We ran PBEsol + non-self-consistent spin-orbit coupling on rescaled r2SCAN geometries on a free-standing [100] NW (diameter 0.44 nm) of TaC [Fm-3m, no. 225] (6 atoms per unit cell, composition Ta3C3) and found that its density of states at the Fermi level is 0.465 states/(eV atom).

We ran HSE06 ΔSCF on r2SCAN+rVV10 geometries on a C atom (bonded to H and 2 C) of intact adsorbed acetylacetone (enol) on bare (111) face of Cu2O (adsorbate coverage of 0.81 per nm²) (remark: not checked against measurements; another termination may be more stable; the surface is metastable, as it has a lower form; includes a rearrangement of the slab; less sure, as electrons probably drifted into a level that the hole pulls down) and found that its C 1s binding energy shift relative to C bonded to H and 2 C in gas-phase acetylacetone is 0.13 eV.